Calculated properties

Q: What does GW (G₀W₀@r2SCAN) give for a (110)-oriented GaInAs₂ surface [Pmc2₁] (film 3.6 angstroms in thickness)?
A: The calculated minimum vertical band gap is 3.063 eV.
Experimentally, Ga0.5In0.5As (alloy, F-43m) has a band gap of 0.72 eV (polycrystal, 300 K, direct, n = 5e16 to 2.5e18 cm-3, photoconductivity).

Q: What does HSE06 give for Sr₂NiCu₃Si₂ [P3m1] (remark: doubtful: it includes the strain energy of another functional's geometry)?
A: The E_form is -0.33 eV per atom.

Q: What does LDA give for a substitutional copper impurity at the iron site (next to 4 Fe and 8 Pt) in Fe₆CoPt₂Ni [P4mm] (doped with 8.33% copper)?
A: The D(E) averaged from about 0.4 eV below to about 0.4 eV above E_F is 1.068 states/eV per atom, the degree of spin polarisation around E_F is -30.16 %, the net magnetic moment of the simulation cell (spin only) is 34.25 μ_B and the largest atomic spin magnetic moment is 2.984 μ_B.

Q: What does PBEsol give for a (110)-oriented FeGaAl surface [I4mm] (film 10.7 angstroms in thickness)?
A: The magnetization M is 0.23 μB per atom.